First-principles data

formula	symmetry	case	method	remark	formation enthalpy [eV]
scandium nickel silicide (ScNi2Si)	P63/mmc	Ni_Si^{×} center, 32-atom cell, chemical potentials of the pure elements	DFT-HSE06	doubtful: it includes the strain energy of another functional's geometry	2.66
zirconium titanium carbide (ZrTi7C4)	Pm	V_C^{×} center (site 1 of 3), 36-atom cell, chemical potentials of the pure elements	PET-MAD-S 1.6 (machine-learned potential)	-	2.95
KCr3O8	P-1	neutral Cr vacancy (6-fold site), 36-atom cell, from the pure elements	DFT-HSE06	doubtful: two programs disagree under PBEsol	10.54
silver aluminum selenide (AgAlSe2)	P-4m2	V_Se^{×} center, 32-atom cell, chemical potentials of the pure elements	DFT-r2SCAN	-	2.53